a parallel bilayer of WSi2N4 sliding from AbBcBbA BcCaCcB to AbBcBbA CaAbAaC stacking, at -2% biaxial strain, sites lettered from the bottom, anions in capitals by DFT-LDA (remark: not checked against measurements) -> shear domain wall energy γDW from the Frenkel-Kontorova model 1.378 eV/nm, γDW (tensile, Frenkel-Kontorova) 2.365 eV/nm, domain wall (DW) width (tensile type, Frenkel-Kontorova estimate) 15.21 nm
antiparallel bilayer of Bi2Te3 sliding from AbCaB CbAcB to AbCaB AcBaC stacking, stacking notation starts at the bottom, capitals mark anions by rev-vdW-DF2 (remark: not checked against measurements; sensitive to the choice of valence shells) -> shear domain wall energy γDW from the Frenkel-Kontorova model 0.894 eV/nm, γDW (tensile, Frenkel-Kontorova) 1.476 eV/nm, domain wall (DW) width (tensile type, Frenkel-Kontorova estimate) 5.07 nm